Simulation summary

Formula	Case	Theory	TS bond length of the new Ga-O bond [Å]	TS bond length of the new C-Si bond [Å]	TS bond length of the scissile Ga-C bond [Å]	TS bond length of the scissile O-Si bond [Å]
clean α-quartz SiO₂(0001) terminated with Si–O–Si bridges	reaction GaMe3 → GaMe2* + Me* (dissociative adsorption), computational cell spanning 1.44 nm^2	r2SCAN+rVV10	1.95	1.86	2.61	2.82